Computed values

SCAN+rVV10 predicts that K2PbHfSe4 (space group P2/m) has a hole mass (harmonic mean over directions) of 0.367 m_e.